Relaxed structures from a DFT study of Ti(OiPr)4 adsorbed on Si0.5Ge0.5(100)-(2×1), with one Cl on each dimer atom

They can include metastable forms and reference structures, such as a clean host or a free molecule. Learned potentials proposed many of the starting structures, and made any amorphous part.

A slab (C12Cl16Ge56H60O4Si56Ti), relaxed in r2SCAN+rVV10 with the first 64 atoms held:
205
Lattice="15.6507 0 0 0 15.6507 0 0 0 35" pbc="T T F"
H 3.107 1.948 5.04
H 12.512 1.946 5.008
H 0.803 1.963 5.042
H 4.72 1.97 5.039
H 7.02 1.961 5.039
H 8.599 1.957 5.013
H 10.968 1.97 5.013
H 14.876 1.956 5.012
H 0.782 5.863 5
H 3.145 5.868 5.019
H 4.719 5.871 5.035
H 7.013 5.864 5.027
H 8.603 5.864 5.006
H 10.963 5.868 5.009
H 12.541 5.868 5.04
H 14.838 5.865 5.027
H 0.774 9.782 5.013
H 3.142 9.795 5.013
H 4.686 9.771 5.008
H 7.051 9.782 5.012
H 8.629 9.788 5.042
H 10.932 9.774 5.04
H 12.545 9.795 5.039
H 14.845 9.786 5.039
H 0.778 13.689 5.006
H 3.138 13.694 5.009
H 4.716 13.693 5.04
H 7.013 13.69 5.027
H 8.608 13.689 5
H 10.97 13.694 5.019
H 12.544 13.696 5.035
H 14.838 13.69 5.027
Si 1.956 1.956 5.954
Si 5.869 1.956 5.954
Ge 9.782 1.956 5.954
Ge 13.694 1.956 5.954
Ge 1.956 5.869 5.954
Si 5.869 5.869 5.954
Ge 9.782 5.869 5.954
Si 13.694 5.869 5.954
Ge 1.956 9.782 5.954
Ge 5.869 9.782 5.954
Si 9.782 9.782 5.954
Si 13.694 9.782 5.954
Ge 1.956 13.694 5.954
Si 5.869 13.694 5.954
Ge 9.782 13.694 5.954
Si 13.694 13.694 5.954
Ge 1.956 0 7.337
Si 5.869 0 7.337
Si 9.782 0 7.337
Si 13.694 0 7.337
Si 1.956 3.913 7.337
Ge 5.869 3.913 7.337
Ge 9.782 3.913 7.337
Ge 13.694 3.913 7.337
Si 1.956 7.825 7.337
Si 5.869 7.825 7.337
Ge 9.782 7.825 7.337
Si 13.694 7.825 7.337
Ge 1.956 11.738 7.337
Ge 5.869 11.738 7.337
Si 9.782 11.738 7.337
Ge 13.694 11.738 7.337
Ge 7.823 0.006 8.715
Ge 0.027 3.923 8.744
Si 11.742 3.934 8.707
Si 3.889 3.97 8.706
Ge 0.002 7.831 8.726
Si 3.91 7.771 8.679
Ge 7.795 7.789 8.748
Si 11.767 7.788 8.676
Si 3.914 11.75 8.715
Ge 7.851 11.75 8.726
Si 11.717 11.784 8.688
Si 3.938 15.622 8.687
Si 11.739 15.596 8.663
Ge 7.819 3.949 8.778
Ge -0.001 11.768 8.786
Ge 15.621 15.619 8.762
Ge 11.76 1.931 9.983
Ge 3.937 1.961 9.993
Ge 3.922 9.753 10.014
Si 7.808 9.782 10.027
Ge 11.775 9.776 9.966
Si 7.797 1.962 10.063
Si 15.625 1.958 10.064
Si 3.924 5.881 10.147
Si 15.645 9.783 10.085
Si 11.761 13.698 10.104
Si 7.788 5.876 10.21
Ge 11.766 5.867 10.155
Ge 15.648 5.881 10.229
Ge 3.936 13.691 10.153
Ge 7.812 13.705 10.202
Si 15.621 13.697 10.22
Si 5.897 9.791 11.345
Ge 9.78 9.759 11.329
Ge 1.946 1.946 11.382
Si 5.875 1.941 11.381
Ge 9.771 1.951 11.368
Si 13.693 1.961 11.374
Ge 1.947 9.768 11.445
Si 13.698 9.755 11.358
Si 13.656 13.705 11.542
Si 5.846 5.902 11.565
Ge 9.76 5.896 11.6
Si 13.689 5.869 11.636
Ge 1.945 13.695 11.622
Si 5.864 13.691 11.622
Ge 9.839 13.699 11.579
Ge 2.003 5.913 11.659
Si 5.884 0.082 12.847
Si 13.701 0.074 12.801
Si 5.909 7.941 12.8
Si 13.719 7.92 12.84
Si 5.852 11.634 12.814
Ge 13.653 11.655 12.83
Si 1.948 0.083 12.874
Ge 9.77 0.081 12.934
Ge 5.834 3.845 12.866
Ge 9.814 3.831 12.923
Si 13.662 3.814 12.854
Si 9.759 7.934 12.854
Ge 9.81 11.636 12.884
Ge 1.97 3.827 12.964
Ge 1.995 11.656 13.003
Ge 1.917 7.937 13.078
Si 15.634 0.599 14.023
Ge 11.738 8.555 14.047
Ge 3.92 0.739 14.08
Si 7.779 0.665 14.124
Ge 11.798 0.764 14.115
Ge 15.582 3.049 14.094
Ge 7.81 3.135 14.135
Si 11.782 3.227 14.129
Si 7.832 8.493 14.054
Ge 7.792 10.959 14.069
Si 11.739 11.013 14.116
Si 3.927 3.191 14.151
Ge 4.034 8.601 14.158
Ge 15.589 11.005 14.17
Si 4.016 11.093 14.167
Si 15.524 8.53 14.256
H 1.585 6.17 15.352
H 14.792 6.03 15.781
O 15.235 8.046 15.772
Cl 4.285 12.13 15.919
Cl 15.624 15.539 15.946
Cl 11.78 3.952 16.046
Cl 4.479 7.586 16.028
Cl 7.94 7.775 15.971
Cl 11.69 11.699 16.047
Cl 7.746 15.591 16.041
Cl 11.847 0.017 16.147
Cl 3.944 0.061 16.14
Cl 3.965 3.82 16.101
Cl 11.695 7.751 16.063
Cl 7.837 11.643 16.126
Cl 15.261 12.057 16.056
Cl 15.396 3.365 16.239
Cl 7.791 3.834 16.183
C 1.204 6.335 16.366
C 15.394 6.731 16.372
Cl 2.006 9.771 16.537
H 1.802 7.116 16.831
H 1.346 5.407 16.915
H 2.045 14.026 17.445
C 14.843 6.813 17.776
H 13.799 7.12 17.765
H 13.38 9.599 17.793
H 14.917 5.834 18.252
H 15.416 7.535 18.362
C 2.006 13.774 18.512
Ti 1.501 10.68 18.583
H 14.02 11.842 18.634
O 2.035 12.359 18.591
H 15.5 13.859 18.59
C 13.179 9.882 18.826
H 4.322 10.148 18.76
H 4.143 13.918 18.776
H 12.15 10.24 18.893
H 4.034 7.702 19.027
H 0.655 15.375 19.018
O 15.47 10.479 19.101
C 0.709 14.289 19.107
H 3.263 15.417 19.108
C 3.232 14.331 19.21
C 14.143 10.96 19.276
H 13.285 8.998 19.458
O 2.53 9.73 19.703
C 3.963 9.74 19.718
C 4.435 8.304 19.843
H 5.525 8.258 19.804
H 0.651 14.024 20.165
H 3.205 14.083 20.273
C 13.954 11.357 20.728
H 4.063 11.641 20.727
H 4.097 7.881 20.791
C 4.441 10.626 20.852
H 5.531 10.662 20.873
H 12.949 11.752 20.883
H 14.675 12.123 21.016
H 14.093 10.488 21.374
H 4.084 10.234 21.806

The free adsorbate (C12H28O4Ti), relaxed in r2SCAN+rVV10:
45
C12H28O4Ti
Ti -0.137 -0.431 -0.636
C -0.214 -1.174 3.408
C -0.998 -0.411 2.353
C -0.881 1.093 2.523
O -0.543 -0.799 1.075
H -0.299 -2.249 3.243
H 0.841 -0.898 3.361
H -0.59 -0.944 4.407
H -2.058 -0.698 2.422
H 0.168 1.394 2.462
H -1.427 1.615 1.737
H -1.275 1.402 3.492
C 3.836 -0.942 -1.385
C 2.694 -1.691 -0.72
C 2.829 -1.722 0.793
O 1.471 -1.096 -1.097
H 3.694 -0.911 -2.465
H 3.879 0.083 -1.011
H 4.79 -1.429 -1.172
H 2.679 -2.724 -1.097
H 1.987 -2.247 1.244
H 3.754 -2.222 1.087
H 2.847 -0.701 1.186
C 1.788 2.499 -1.6
C 0.286 2.571 -1.38
C -0.105 3.7 -0.441
O -0.187 1.354 -0.853
H 2.157 3.422 -2.052
H 2.296 2.353 -0.644
H 2.039 1.664 -2.254
H -0.21 2.726 -2.349
H 0.378 3.564 0.529
H -1.185 3.713 -0.289
H 0.201 4.665 -0.85
C -3.454 -0.074 -1.17
C -2.793 -1.348 -1.674
C -3.16 -2.555 -0.826
O -1.387 -1.202 -1.703
H -4.542 -0.155 -1.218
H -3.14 0.783 -1.766
H -3.172 0.109 -0.128
H -3.112 -1.526 -2.71
H -4.24 -2.719 -0.831
H -2.669 -3.45 -1.207
H -2.835 -2.395 0.205
